DFT results

Formula; Symmetry; Case; Method; Result
SnSi3; No. 115; on the lattice of GeSi3; DFT-PBE; "mean nearest-neighbor separation 2.360 Å; average of the 4 shortest interatomic distances from the Sn site 2.488 Å"
PbSeO3; -; free-standing 2D crystal, -0.75% biaxial strain in its plane; DFT-PBEsol; "mean nearest-neighbor separation 1.830 Å; geometric thickness (center to center of the outermost atoms) 2.682 Å; minimum first-shell coordination distance d_min of Se 1.678 Å; longest Se bond length in the first coordination shell 1.744 Å"
CrS2; -; sheet; DFT (LDA); "mean nearest-neighbor separation 2.261 Å; geometric thickness (center to center of the outermost atoms) 2.952 Å; cell length a 2.967 Å; average of the 6 shortest interatomic distances from the Cr site 2.261 Å"
MnLaYO4; No. 107; on the lattice of MgLaYO4; DFT-PBE; "mean nearest-neighbor separation 2.061 Å; average of the 6 shortest interatomic distances from the Mn site 2.033 Å"
V2HF; P-4m2; on the lattice of Ti2HF; DFT-PBE; "mean nearest-neighbor separation 1.872 Å; average of the 2 shortest interatomic distances from the V site 1.737 Å"
Al4SbP3; P-43m; on the lattice of Al4AsP3; DFT-PBEsol; "mean nearest-neighbor separation 2.372 Å; average of the 4 shortest interatomic distances from the Sb site 2.527 Å"
Ti4CN3; No. 166; -4.5% biaxial strain in the (0001) plane, other dimensions held; DFT-PBE; "mean nearest-neighbor separation 2.064 Å; minimum first-shell coordination distance d_min of N 2.060 Å; longest N bond length in the first coordination shell 2.091 Å"
In5PAs2Sb2; No. 44; +3% biaxial strain in the (001) plane, other dimensions held; DFT-PBE; "mean nearest-neighbor separation 2.733 Å; minimum first-shell coordination distance d_min of Sb 2.878 Å; longest Sb bond length in the first coordination shell 2.918 Å"
MoSe2; -; free-standing 2D crystal; DFT-PBE; "mean nearest-neighbor separation 2.543 Å; geometric thickness (center to center of the outermost atoms) 3.342 Å; cell length a 3.321 Å; average of the 6 shortest interatomic distances from the Mo site 2.543 Å"
Al4As3N; No. 215; on the lattice of Ga4As3N; DFT-PBEsol; "mean nearest-neighbor separation 2.180 Å; mean distance between the Al site and its first-shell neighbors 2.022 Å"
La2ScInO6; P21/c; +2.4% biaxial strain in the (001) plane, other dimensions held; DFT-PBEsol; "mean nearest-neighbor separation 2.190 Å; minimum first-shell coordination distance d_min of In 2.185 Å; longest In bond length in the first coordination shell 2.233 Å"
HfMoSeTe3; No. 156; +2% biaxial strain in the (0001) plane, other dimensions held; rev-vdW-DF2; "mean nearest-neighbor separation 2.760 Å; minimum first-shell coordination distance d_min of Hf 2.674 Å; longest Hf bond length in the first coordination shell 2.900 Å"